Calculated properties

| Crystal | System | Method | Remark | Result |
|---|---|---|---|---|
| the reaction H2* + O* → OH* + H* on Mo(110) precovered with 8.0 O per nm² | 1.12 nm² cell | r2SCAN+rVV10//rev-vdW-DF2 | the same calculation in rev-vdW-DF2 missed its lab check on clean surfaces' barriers; the layer rearranges into a higher form than its reference, and a lower one may exist | activation barrier with respect to the separately adsorbed reactants 0.77 eV; transition-state energy relative to the separately adsorbed products 1.11 eV |
| elementary step CH3C(CH2)(O)C(CH)CH2* + O* → CH3C(CH)(O)C(CH)CH2* + OH* on Ru(10-11) | - | optB88-vdW//rev-vdW-DF2 | the same calculation in rev-vdW-DF2 missed its lab check | activation barrier with respect to the separately adsorbed reactants 1.57 eV |